DFT results

When a lanthanum dopant on a silicon site in 4H-SiC (4H structure, k site of the Si sublattice, defect charge -1, 1e20 defects per cm³, phonon-carrier scattering excluded, isotropic average) is calculated with HSE06 (partly with r²SCAN force constants) + T-matrix and Boltzmann transport (remark: the same calculation in r2SCAN missed its lab check on dopants that give free carriers; the defect's scattering is probably a little low; from a small supercell, whose images affect the defect strongly), the κ_lat(200 K) is 173 W/(m K), the κ_lat(400 K) is 109 W/(m K) and the κ_lat(600 K) is 82.4 W/(m K).
When a tungsten dopant on an aluminum site in alpha-Al₂O₃ (charge state 0, 3 unpaired spins, defect concentration 1e20 cm⁻³, isotropic average) is calculated with r²SCAN + T-matrix and Boltzmann transport (remark: this method missed its lab check; leaves out scattering by the defect's spin or reorientation; may not be converged in the phonon mesh), the κ_lat(200 K) is 38.8 W/(m K), the κ_lat(400 K) is 19.7 W/(m K) and the κ_lat(600 K) is 13.8 W/(m K).
When an interstitial hydrogen atom in ZnInGaO₄ [R3m, no. 160] (ordered host, defect charge +1, defect density 1E20/cm³, carrier scattering of phonons omitted, direction-averaged) is calculated with r²SCAN + T-matrix and Boltzmann transport (remark: this method missed its lab check on dopants that give free carriers; the defect's scattering is probably a little low; the real, disordered material conducts heat much less well; rough, as an atom is too loosely held to be harmonic), the κ_lat(200 K) is 29.4 W/(m K), the κ_lat(400 K) is 13.9 W/(m K) and the κ_lat(600 K) is 9.31 W/(m K).
When a tantalum dopant on a gallium site in corundum-type Ga₂O₃ (defect charge +2, conc. 1E20 cm-3, w/o free-carrier scattering, directional avg.) is calculated with PBEsol (partly with r²SCAN force constants) + T-matrix and Boltzmann transport (remark: the same calculation in r2SCAN missed its lab check on dopants that give free carriers; the defect's scattering is probably a little low), the κ_lat(200 K) is 18.7 W/(m K), the κ_lat(400 K) is 9.28 W/(m K) and the κ_lat(600 K) is 6.38 W/(m K).
When a niobium dopant on a tin site in rutile SnO₂ [P4₂/mnm, no. 136] (defect charge +1, conc. 1E20 cm-3, w/o free-carrier scattering, directional avg.) is calculated with PBEsol (partly with r²SCAN force constants) + T-matrix and Boltzmann transport (remark: the same calculation in r2SCAN missed its lab check on dopants that give free carriers; the defect's scattering is probably a little low; the change in the bonds probably reaches beyond the atoms calculated), the κ_lat(200 K) is 52.1 W/(m K), the κ_lat(400 K) is 24.3 W/(m K) and the κ_lat(600 K) is 15.7 W/(m K).
When a selenium dopant on a germanium site in zinc-blende GeSi [F4̄3m, no. 216] (ordered structure, charge state +1, 1 unpaired electron, free-carrier scattering neglected, defect concentration 1 × 10²⁰ cm⁻³) is calculated with r²SCAN + T-matrix and Boltzmann transport (remark: this method missed its lab check on dopants that give free carriers; leaves out scattering by the defect's spin or reorientation; the real, disordered material conducts heat much less well), the κ_lat(200 K) is 52.4 W/(m K), the κ_lat(400 K) is 32.6 W/(m K) and the κ_lat(600 K) is 25.0 W/(m K).
When As on C's site in C [Fd-3m] (charge +1, no free-carrier scattering, 1e20 defects/cm³) is calculated with HSE06 (partly with r²SCAN force constants) + T-matrix and Boltzmann transport (remark: the same calculation in r2SCAN missed its lab check on dopants that give free carriers; from a small supercell, whose images affect the defect strongly), the κ_lat(200 K) is 1030 W/(m K), the κ_lat(400 K) is 566 W/(m K) and the κ_lat(600 K) is 491 W/(m K).
We ran r²SCAN + T-matrix and Boltzmann transport on interstitial Ni in monoclinic HfO2 [P21/c] (charge +2, no free-carrier scattering, 1e20 defects/cm³, averaged over directions) (remark: this method missed its lab check on dopants that give free carriers; the defect's scattering is probably a little low; the host's anharmonic force constants fit less well than usual) and found that its κ_lat(200 K) is 17.0 W/(m K), its κ_lat(400 K) is 8.55 W/(m K) and its κ_lat(600 K) is 5.92 W/(m K).